tetragonal Ta4SiB [P4/mcc, tetragonal]; r²SCAN; unscreened plasma energy of the conduction electrons 3.81 eV; minimum Drude plasma frequency over polarization directions 3.01 eV; position of the lowest plasmon resonance 21.94 eV; solar absorptivity of the opaque material 45 %; fraction of daylight transmitted by a 10-nm-thick film 20 %; width of the hyperbolic region 0.00 eV
monoclinic MgIr2Zn [C2/m, monoclinic]; r²SCAN; unscreened plasma energy of the conduction electrons 5.32 eV; minimum Drude plasma frequency over polarization directions 4.21 eV; position of the lowest plasmon resonance 14.34 eV; solar absorptivity of the opaque material 40 %; fraction of daylight transmitted by a 10-nm-thick film 17 %; width of the hyperbolic region 0.00 eV